* amorphous SiO2 with 4.1 OH per nm², those unreacted O-H bonds that were held in place (2 per cell) around the step O-H* + O-SiMe2(NMe2)* → (O)2SiMe2* + HNMe2 (earlier: SiMe2(NMe2)2 binds at O-H and loses NMe2 as HNMe2), 1.5 nm² cell: finite-field PBEsol (remark: not checked against measurements; one small patch, and a learned potential made the glass; each bond is taken as a local mode) total infrared stretching intensity before the reaction step, polarised perpendicular to the surface 13 km/mol